First-principles data

crystal & symmetry & system & theory & remark & E$_f$ [eV] \\
\hline
ScAgCuAl & F-43m & neutral Al vacancy, 32-atom cell, from the pure elements & r2SCAN & - & 2.6 \\
Ti$_3$TaGe$_2$Si$_6$ & #21 & Si$_{Ge}^{0}$ defect, 24-atom cell, from the pure elements & vdW-DF-cx & doubtful: it includes the strain energy of another functional's geometry & -0.4 \\
Mg2Pd4In3 & P-3m1 & neutral In vacancy (14-fold site), 36-atom cell, from the pure elements & HSE06 & doubtful: it includes the strain energy of another functional's geometry & 0.7 \\
YScB$_4$ & #191 & C$_{i}^{0}$ defect, 24-atom cell, from the pure elements & TM & doubtful: it includes the strain energy of another functional's geometry & 2.2 \\
LaInF$_6$ & #225 & La$_{i}^{0}$ defect, 32-atom cell, from the pure elements & r2SCAN & - & 0.0 \\
SrAu$_2$Ga$_2$ & #129 & V$_{Au}^{0}$ defect (4-fold site), 30-atom cell, from the pure elements & PET-OMat-S (machine-learned potential) & - & 0.9 \\
MgCd$_3$S$_3$Te & #8 & V$_{S}^{0}$ defect (site 4 of 6), 32-atom cell, from the pure elements & LDA & doubtful: it includes the strain energy of another functional's geometry & 3.1 \\
Ga$_5$Al$_3$As$_4$Sb$_4$ & #8 & V$_{As}^{0}$ defect (site 2 of 4), 32-atom cell, from the pure elements & r2SCAN & doubtful & 3.5 \\
CdZnGeO$_4$ & #24 & Ge$_{i}^{0}$ defect, 28-atom cell, from the pure elements & PBEsol & - & 2.8 \\
Hf$_4$AuZnC$_2$ & #187 & V$_{Zn}^{0}$ defect, 32-atom cell, from the pure elements & HSE06 & doubtful: it includes the strain energy of another functional's geometry & 1.9 \\
HfIrRh$_2$ & #123 & V$_{Hf}^{0}$ defect, 32-atom cell, from the pure elements & r2SCAN+D3(BJ)-ATM & - & 6.1 \\
Hf2ZrS4Se2 & P3m1 & neutral Hf interstitial, 36-atom cell, from the pure elements & MACE-MPA-0+D3(BJ) (machine-learned potential) & - & -2.5 \\
MgPd$_2$Cu & #123 & Cu$_{Pd}^{0}$ defect, 32-atom cell, from the pure elements & PET-MAD-S 1.6 (machine-learned potential) & doubtful: it relaxed to a cell whose proportions differ from the given one's by over 8% & 0.7 \\
Ga$_9$NAs$_8$ & #157 & H$_{i}^{0}$ defect, 36-atom cell, from the pure elements & r2SCAN & - & 0.5 \\
Hf$_3$Ti$_2$In$_3$ & #193 & Hf$_{Ti}^{0}$ defect, 32-atom cell, from the pure elements & MS-PBEl & doubtful: it includes the strain energy of another functional's geometry & 0.1 \\
Na$_4$Ag$_2$PSb & #38 & V$_{P}^{0}$ defect, 32-atom cell, from the pure elements & HSE06 & doubtful: it includes the strain energy of another functional's geometry & 2.2 \\